DFT results

With rev-vdW-DF2//r2SCAN+rVV10, we obtain for the reaction O-H* + TiBr4 → O-TiBr3* + HBr on a-SiO2 slab with 4.1 surface OH per nm² (A = 1.45 nm² per cell) (remark: not checked against measurements; one patch of a glass that a learned potential made; the slab has a lower form) a ΔE, separated reactants → adsorbed products of -0.28 eV, an E(separated products) − E(separated reactants) of 0.00 eV and a gaseous product desorption energy of 0.29 eV.
With r2SCAN+rVV10, we obtain for the reaction Si-H* + SiHCl3 → Si-SiCl3* + H2 on hydrogen-terminated silicon (110) surface with one H atom on each topmost Si (A = 1.25 nm² per cell) (remark: not checked against measurements) a ΔE, separated reactants → adsorbed products of -0.06 eV, an E(separated products) − E(separated reactants) of -0.01 eV and a gaseous product desorption energy of 0.04 eV.
Calculations on the reaction CCHCHCHCHCC* → CCCHCHCHCC* + H* on Mo(110) with optB88-vdW//rev-vdW-DF2 (remark: not checked against measurements) yield a ΔE_rxn (species adsorbed separately) of -0.16 eV.
With optB88-vdW//r2SCAN+rVV10, we obtain for the reaction butanal → C4H7O* + H* (by C-H scission) on clean platinum (111) surface (A = 1.07 nm² per cell) (remark: not checked against measurements; its electronic state is in doubt) a ΔE, separated reactants → adsorbed products of -1.47 eV.